When the gas-phase reaction MnH(CO)5 → MnH(CO)4 + CO is calculated with a collision-limit estimate on r2SCAN-D4//PBE0-D3(BJ) (remark: not checked against measurements), the log₁₀ of the upper-bound high-pressure-limit rate coefficient in s⁻¹ at 200 °C is -3.5, the log₁₀ of the upper-bound high-pressure-limit rate coefficient in s⁻¹ at 300 °C is 0.4 and the log₁₀ of the upper-bound high-pressure-limit rate coefficient in s⁻¹ at 400 °C is 3.1.
When the surface reaction CH<sub>2</sub>OH_ads → CH<sub>2</sub>_ads + OH_ads over Co(0001) is calculated with r2SCAN+rVV10//rev-vdW-DF2 (remark: not checked against measurements), the Δ<sub>r</sub>E for separately adsorbed species is -0.97 eV.
When SiHF<sub>3</sub>* → SiF<sub>3</sub>* + H* on the Mo/Si-terminated (110) surface of tetragonal MoSi<sub>2</sub> is calculated with r2SCAN+rVV10//rev-vdW-DF2 (remark: the same calculation in rev-vdW-DF2 missed its lab check; it probably has a faster way to split; DFT didn't follow the whole path; an earlier saddle may be higher), the activation energy from the adsorbed reactant is 1.04 eV and the E<sub>TS</sub> − E(gas-phase reactant) is -0.16 eV.
We ran transition-state theory on rev-vdW-DF2//r2SCAN+rVV10 on dichlorobis(cyclopentadienyl)hafnium adsorbed on a full inhibitor layer of bis(dimethylamino)dimethylsilane (bound by SiMe2(NMe2)2 + H* → SiC4H12N* + C2H7N; 2.1 per nm²), less one molecule per cell, on a-SiO<sub>2</sub> with an OH site density of 4.1 sites/nm² (1.45 nm² cell, gas at 10 Pa) (remark: not checked against measurements; one patch of a glass that a learned potential made; the reference layer relaxed to a lower form; the slab has a lower form; with estimated vibrations) and found that its log10 of the equilibrium fractional coverage by the intact molecule at 250 °C, ignoring reactions is -6.9.